crystal & space group & system & theory & calculated E$_{g}$ [eV] & lab value \\
\hline
Si$_{3}$Ge$_{3}$N$_{8}$ & No. 6 & -2.25% biaxial strain parallel to (001), zero out-of-plane strain & PBE0@PBE & 6.03 & - \\
Pb$_{4}$SSe$_{2}$Te & No. 25 & (001)-plane biaxial strain: -3% & HSEsol & 0.63 & - \\
Cd6ZnSTe6 & Cm & +1% biaxial strain in the (100) plane & HSE06@PBE & 1.39 & - \\
Al$_{2}$SeS & - & sheet & PBE0@PBE & 3.49 & - \\
zinc-blende SiGe & F-43m & at 2 GPa & GFN1-xTB (tight binding) & 0.29 & Si0.5Ge0.5 (alloy, amorphous): optical gap = 1.43 eV (film, hydrogenated a-Si,Ge:H, about 50 at.% Ge, magnetron sputtered, Tauc plot) \\
Mn$_{3}$CuZn$_{4}$ & No. 229 & - & revPBE & 0.00 & - \\
HfTiO$_{4}$ & No. 4 & uniaxial strain ∥ [100]: -0.5% & PBEsol & 2.47 & HfTiO4 (orthorhombic, Pbcn): optical gap = 3.42 eV (film, as deposited, indirect allowed transition, XPS Hf:Ti 0.48:0.52, optical absorption) \\
Zr3SiO8 & P4/mmm & at 4.5 GPa & B3LYP+D3(BJ) & 2.60 & - \\
YGaN$_{2}$ & No. 156 & (0001)-plane biaxial strain: -2.4% & HSE06 & 2.23 & - \\
SnGeO$_{4}$ & No. 65 & uniaxial strain ∥ [010]: +1.2% & HSE06@PBE & 2.74 & - \\
GaB$_{3}$N$_{3}$P & No. 25 & - & HSE06@PBE & 2.62 & - \\
SnPb$_{2}$CGe$_{2}$ & No. 156 & - & PW91 & 0.00 & - \\